Task: estimate the r²SCAN+rVV10 with HSE06 band edges result for a LaCd (111) contact to rhombohedral alumina (0001) (remark: this method failed a lab check: a barrier's change between two metals on one substrate).
Answer: n-type Schottky barrier 2.87 eV and p-type Schottky barrier 5.32 eV

Q: What does HSE06+SOC give for the InGaAs (In fraction 0.6875)/CdMgSe (Cd fraction 0.0625) heterojunction, pseudomorphic on Cd$_{0.0625}$Mg$_{0.9375}$Se(110)?
A: The valence band offset E$_{v}$(first layer) − E$_{v}$(second layer) is 1.79 eV, the calculated band gap E$_{g}$ of the first layer is 0.463 eV and the calculated band gap E$_{g}$ of the second layer is 3.33 eV.

Q: What does r²SCAN+rVV10 give for the 2D heterostructure tellurium dioxide/hafnium disulfide?
A: The interfacial binding energy (E$_{b}$) is 14.5 meV/Å², the interlayer distance is 3.05 Å and the interface dipole Δ is -0.0731 eV.

Task: estimate the r²SCAN+rVV10 with HSE06 band edges result for Fd-3m C(111) on F-43m AlSb(111)A, fit 3.
Answer: valence band offset E$_{v}$(film) − E$_{v}$(substrate) -0.815 eV and conduction band offset E$_{c}$(film) − E$_{c}$(substrate) 2.94 eV

Q: What does r²SCAN+rVV10 give for hexagonal boron nitride (0001) on a dicalcium stannide (101) substrate?
A: The work of separation per unit area is 0.365 J/m^2, the minimum distance across the interface d$_{min}$ is 2.93 Å and the interface dipole Δ is -0.932 eV.

Q: What does r²SCAN+rVV10 give for gadolinium tantalate (010) on a hafnium silicate (110) substrate?
A: The work of separation per unit area is 1.26 J/m^2, the minimum distance across the interface d$_{min}$ is 2.05 Å and the interface dipole Δ is -0.467 eV.

Task: estimate the r²SCAN+rVV10 with HSE06 band edges result for barium zirconate (100) deposited on zinc gallium telluride (100).
Answer: valence band offset E$_{v}$(film) − E$_{v}$(substrate) -0.223 eV and conduction band offset E$_{c}$(film) − E$_{c}$(substrate) 2.92 eV

Q: What does r²SCAN with HSE06 band edges give for Hf$_{3}$Lu/amorphous hafnium oxide (remark: a learned potential made the glass; doubtful)?
A: The p-type Schottky barrier is 4.47 eV.